Computed values

[r²SCAN+rVV10] Ag_2/(2×2)-O/Ru(0001) (θ_O = 0.25 ML, O at hcp sites), energetically preferred flat adsorption geometry (remark: the slab's magnetism may be an artefact): shortest Ag-Ag distance in the cluster = 2.72 Å, nearest-neighbour distance to surface Ru = 2.73 Å, net atomic charge summed over the cluster, Bader method = 0.25 e, Σm_Hirshfeld over the cluster atoms (spin only) = 0.0 μB, cluster–support adhesion energy, E_adh (gas-phase cluster fixed in the adsorbed geometry as reference, positive for binding) = 3.66 eV
[detailed balance with unit sticking on r²SCAN+rVV10//rev-vdW-DF2] SiCl3CH3 on Co/Si-terminated CoSi(100) (remark: the same calculation in rev-vdW-DF2 missed its lab check on binding energies; an adsorbed state has a lower form, perhaps behind a barrier; the slab's lower magnetic state isn't used): log10(k_des/s⁻¹) at 200 °C = 8.6, log10(k_des/s⁻¹) at 300 °C = 9.9, log10(k_des/s⁻¹) at 400 °C = 10.8
[optB88-vdW//r²SCAN+rVV10] a-SiO2 with a surface OH coverage of 4.1 per nm², reaction O-H* + Ru(EtCp)(dmpd) → O-Ru(EtCp)* + Hdmpd (Ru(EtCp)(dmpd) = (2,4-dimethylpentadienyl)(ethylcyclopentadienyl)ruthenium) at a full inhibitor layer of bis(dimethylamino)dimethylsilane (bound by SiMe2(NMe2)2 + H* → SiC4H12N* + C2H7N; 2.1 per nm²), less one molecule per cell,, 1.45 nm² supercell (remark: not checked against measurements; from a constrained structure, not a true saddle; one patch of a glass that a learned potential made; the reference layer relaxed to a lower form; the slab has a lower form): TS energy relative to separated reactants = -0.04 eV, activation barrier from the adsorbed state = 1.16 eV, transition-state destabilization by the inhibitor (positive if raised), inhibited minus uninhibited surface at their respective best sites = 0.79 eV
[HSE06 on r²SCAN geometries] amorphous InGaZnO4, O atom (bonded to 1 Ga and 2 Zn; 2.84 Å from the defect) at interstitial H (charge -1; as H on metal; nearest metals Ga at 1.6 Å, In at 2.1 Å, In at 2.7 Å, Zn at 3.3 Å and In at 3.4 Å) (remark: such values missed their lab check; a learned potential made the glass; usually not the lowest form at this charge): NQCC C_Q for ¹⁷O = 5.54 MHz
[DD-PBE0 on HSE06 geometries] monoclinic hafnium(IV) oxide, N_O-N_O associate, charge +2, spin 1, on the O site with 3 Hf at a mean 2.08 Å and the O site with 3 Hf at a mean 2.08 Å, about C1 symmetry, nucleus: Hf with 6 O at 2.06 to 2.22 Å and 1 N at 2.26 Å, 2.26 Å from the atom with the most spin (remark: the isotropic part lacks core polarization): isotropic component of the ¹⁷⁷Hf hyperfine tensor = 31.3 MHz, axial part (A∥ − A_iso)/2 of the ¹⁷⁷Hf hyperfine tensor = 3.67 MHz
[r²SCAN + Landauer transport] boron at a Σ7 (321)[-111] symmetrical tilt grain boundary in body-centered cubic molybdenum, interstitially segregated, 5.38 solute atoms per square nanometre (remark: this method missed its lab check on pure metals' clean boundaries; the solute changed the boundary's structure; may not be converged): added area-specific resistance vs. the undoped boundary = 0.118 fΩ m², resistance-area product = 0.885 fΩ m², R̄ = 51.3 %, specific Landauer conductance (per unit area) = 0.5799 ×10¹⁵ S/m²
[CCSD(T) with measured sublimation enthalpies and rev-vdW-DF2's formation energy of the solid] reaction TiF4(g) + 3 SiCl4(g) + 6 H2(g) → TiSi2(s) + SiF4(g) + 12 HCl(g): enthalpy of reaction at 298 K = 6.73 eV
[rev-vdW-DF2] the reaction SiClCH3* → SiCH3* + Cl* on Ir(111) (remark: not checked against measurements): energy of reaction with all species adsorbed separately = -0.24 eV
[r²SCAN] H interstitial in an amorphous In-Ga mixed oxide (In:Ga = 1:2 by moles of metal), site-averaged (remark: a learned potential made the glass; not checked against measurements; in r2SCAN it would probably ionise first at some sites): minimum one-step diffusion barrier for H hopping between metal neighbors in the -1 charge state = 0.90 eV
[r²SCAN+rVV10] stack of 3 WS2 monolayers arranged AbA, BcB, CaC from bottom to top, stacking listed bottom to top, anions in uppercase, symmetric dual-gate doping, electronic temperature 300 K, fixed atomic positions, step = top minus bottom vacuum potential, both extrapolated to the midplane between the outermost atoms (remark: this method missed its lab check): potential step ΔV at 3×10¹³ cm⁻² hole doping = -50.1 mV, potential step ΔV at 1×10¹³ cm⁻² hole doping = -85.2 mV, potential step ΔV at 0.3×10¹³ cm⁻² hole doping = -100.8 mV, electrostatic potential jump in the absence of free carriers = -107.9 mV, electrostatic potential difference across the stack at an electron concentration of 0.3×10¹³ cm⁻² = -81.0 mV, electrostatic potential difference across the stack at an electron concentration of 1×10¹³ cm⁻² = -46.6 mV
[HSE06 + Boltzmann transport with a constant mean free path] LuNiBC (space group P4/nmm), r2SCAN structure (remark: the same calculation in r2SCAN missed its lab check; a component's sign depends on the scattering that is assumed): 295 K ordinary Hall coeff. (low field, B along a, − for electrons, + for holes) = -8.06 ×10⁻¹⁰ m³/C, initial slope dρ_H/dB of the ordinary Hall resistivity at 295 K for B ∥ c (negative if electron-like) = 0.682 ×10⁻¹⁰ m³/C, ordinary R_H at 295 K (low-field limit, directional average, negative if electron-like) = -5.15 ×10⁻¹⁰ m³/C
[r²SCAN on HSE06 geometries] w-aluminium nitride, C_N-V_N associate, charge +1, spin 1/2, about Cs symmetry, nucleus: Al with 3 N at 1.84 to 1.90 Å, 3.42 Å from the atom with the most spin (remark: the isotropic part lacks core polarization): ²⁷Al isotropic hyperfine coupling constant = 49.8 MHz, ²⁷Al anisotropic hyperfine constant b (A∥ = a + 2b) = 7.60 MHz
[LAK on r²SCAN geometries] amorphous phase of In-Ga-Zn-O with 2:1:1 cation stoichiometry, O atom (bonded to 4 In at 2.15 to 2.47 Å), melt-quench model no. 7, without defects (remark: such values missed their lab check; a learned potential made the glass): NQCC C_Q for ¹⁷O = -1.39 MHz
[RPBE on rescaled r²SCAN geometries] CuAl2 (copper dialuminide) (space group I4/mcm, #140), unsupported nanowire of diameter 0.95 nm with its axis along [110], made, 42 atoms per unit cell, composition Al28Cu14 (remark: not checked against measurements): formation energy per atom relative to the parent bulk crystal at 0 K = 0.430 eV per atom, surface excess energy based on nominal area at 0 K = 1.10 J m-2
[scalar-relativistic Hartree-Fock] an isolated pair of neutral Mg and Cd atoms, lowest electronic state found, spin-unrestricted (remark: unlike r2SCAN's): net unpaired electron count at an internuclear distance of 1 Å = 4, net unpaired electron count at an internuclear distance of 1.8 Å = 2, net unpaired electron count at an internuclear distance of 2 Å = 2
[scalar-relativistic Hartree-Fock] neutral Ti atom interacting with a neutral Hf atom in vacuum, lowest state found, head-on (180° c.m. scattering), c.m. energies (remark: not checked against measurements): r_min(E = 300 eV) = 0.840 Å, r_min(E = 1000 eV) = 0.615 Å, r_min(E = 3000 eV) = 0.4406 Å